Computed values

1. Ge3SSeTe (space group Cm, #8), under uniaxial strain of +1.6% in the [001] direction: PBE lattice constant a 17.64 Å, lattice constant b 3.988 Å, lattice constant c 4.346 Å, density 5.010 g/cm³, mean distance to the nearest neighbour 2.613 Å, shortest distance from S to its first shell of neighbours 2.489 Å
2. tungsten molybdenum rhenium sulfide WMo2ReS8 (space group P3m1, no. 156): PBE+D3(BJ) lattice constant a 3.148 Å, lattice constant c 24.02 Å, density 6.591 g/cm³, mean distance to the nearest neighbour 2.400 Å, shortest distance from Re to its first shell of neighbours 2.392 Å, longest distance from Re to its first shell of neighbours 2.396 Å